DFT results

Formula & Symmetry & System & Method & Remark & Result \\
\hline
Pt5PdGe2Si & Amm2 & at 9 GPa & DFT-r2SCAN & - & density of states N(E) averaged over approximately EF ± 0.2 eV 0.201 states/eV per atom \\
SrCaNb2O6 & P4/mmm & - & LDA (VWN) & doubtful & density of states N(E) averaged over approximately EF ± 0.2 eV 0.242 states/eV per atom \\
PdCo3GeSi3 & R3 & -1% biaxial strain in the (0001) plane & DFT-PBE & - & density of states N(E) averaged over approximately EF ± 0.2 eV 0.445 states/eV per atom; strain-induced change in total energy 2.215 meV per atom; avg. in-plane stress (+ = tension) -2.968 GPa \\
Cu2Ag5In3 & Pm & ε_biax = +3% in the (001) plane & DFT-PBE & - & density of states N(E) averaged over approximately EF ± 0.2 eV 0.338 states/eV per atom; strain-induced change in total energy 7.320 meV per atom; avg. in-plane stress (+ = tension) 1.853 GPa \\
Nb5CN4 & R-3m & at 20 GPa & DFT-r2SCAN & - & density of states N(E) averaged over approximately EF ± 0.2 eV 0.386 states/eV per atom \\
ZrVSi2 & Pmmm & - & vdW-DF-cx & - & density of states N(E) averaged over approximately EF ± 0.2 eV 0.728 states/eV per atom; mean Fermi speed 3.832 10⁵ m/s \\
ZrAs & Fm-3m & +0.5% biaxial strain in the (001) plane & PW91 & - & density of states N(E) averaged over approximately EF ± 0.2 eV 0.527 states/eV per atom; mean Fermi speed 7.029 10⁵ m/s \\
Zn2PBr & P-6m2 & - & DFT-r2SCAN & - & density of states N(E) averaged over approximately EF ± 0.2 eV 0.117 states/eV per atom \\
Sb2MnFeO6 & R3 & +2% uniaxial strain along [0001] & DFT-PBEsol & - & density of states N(E) averaged over approximately EF ± 0.2 eV 0.329 states/eV per atom; spin polarisation near the Fermi level -100 %; maximum local spin moment 3.643 μB; strain-induced change in total energy 0.965 meV per atom; axial stress under uniaxial loading (tensile positive) 1.654 GPa \\
Fe5Co4Ni & Cmmm & (001) in-plane biaxial strain of +2.4%, no out-of-plane cell relaxation & RPBE & - & density of states N(E) averaged over approximately EF ± 0.2 eV 0.894 states/eV per atom; spin polarisation near the Fermi level -67.69 %; maximum local spin moment 2.836 μB \\
KIn2CSb & P4mm & - & DFT (LDA) & doubtful & density of states N(E) averaged over approximately EF ± 0.2 eV 0.308 states/eV per atom \\
TiHfCN & R3m & - & DFT-PBEsol & - & density of states N(E) averaged over approximately EF ± 0.2 eV 0.296 states/eV per atom; mean Fermi speed 6.701 10⁵ m/s \\
FeSi & Fm-3m & - & DFT-r2SCAN & not the ground state & density of states N(E) averaged over approximately EF ± 0.2 eV 0.970 states/eV per atom; mean Fermi speed 5.117 10⁵ m/s; spin polarisation near the Fermi level -52.30 %; maximum local spin moment 2.590 μB \\
MgGe2SnTe5 & P3m1 & -1.5% [0001] uniaxial strain & DFT-PBEsol & - & density of states N(E) averaged over approximately EF ± 0.2 eV 0.570 states/eV per atom \\
PbHCl & P63/mmc & - & PW91 & doubtful & density of states N(E) averaged over approximately EF ± 0.2 eV 0.087 states/eV per atom \\
L12 TaIr3 & - & - & DFT-PBEsol & - & density of states N(E) averaged over approximately EF ± 0.2 eV 0.379 states/eV per atom; mean Fermi speed 5.871 10⁵ m/s \\